AgLa3O6 [P2/m] by r2SCAN+SOC => hole-band spin splitting 0.00 meV, spin-splitting parameter α of the valence band 0.00 eV Å, spin-orbit-induced spin splitting in the conduction band 0.00 meV, conduction-band spin-splitting coefficient α 0.00 eV Å
Ca8Sr3Ba [Cm] by r2SCAN => average partial charge on barium by Bader partitioning 0.51 e, average partial charge on strontium by Bader partitioning 0.71 e, average partial charge on calcium by Bader partitioning -0.28 e
MnMg2SbO6 [P2_1/m] by r2SCAN+U => separation of the two highest valence bands in the VBM spin channel 0.21 eV
Cs6VCl8 [Fm-3m] by r2SCAN+U+rVV10 => E_VBM − E_VBM(opposite spin) 2.32 eV, CBM offset between the two spin channels 0.07 eV